{"compound": "Mn1 Mo1 O6 Te1", "space_group": "P21212", "system": "isolated sheet, thickness of 2 layers", "method": "r²SCAN+rVV10", "remark": "not the ground state", "largest spin moment on one atom [μB]": 4.338}
{"compound": "Mo1 Te4 V1", "space_group": "P-3m1", "method": "rVV10", "remark": "doubtful: the moment doesn't fit the electron count, so bands are partly filled on this k-mesh", "largest spin moment on one atom [μB]": 1.033}
{"compound": "F8 Fe2 Mn1", "space_group": "I-42m", "method": "hybrid DFT (HSE06)", "remark": "not the ground state", "largest spin moment on one atom [μB]": 4.475}
{"compound": "CsVI3", "space_group": "P63/mmc", "system": "(10-10) surface, 20.7 Å film", "method": "PBEsol+U", "remark": "not the ground state", "largest spin moment on one atom [μB]": 2.718}
{"compound": "Cs3 Mn1 O3", "space_group": "P1", "method": "DFT-PBEsol", "largest spin moment on one atom [μB]": 2.902}
{"compound": "Rb2NiF5", "space_group": "P4/mmm", "method": "MS1", "largest spin moment on one atom [μB]": 0.917}
{"compound": "VTiTaO6", "space_group": "P42nm", "method": "DFT (r2SCAN)", "largest spin moment on one atom [μB]": 1.580}
{"compound": "Al3 As2 B3 P4", "space_group": "P3m1", "system": "neutral point defect V_{B} (next to 4 P), 48-atom host supercell", "method": "r²SCAN+D3(BJ)", "largest spin moment on one atom [μB]": 0.084}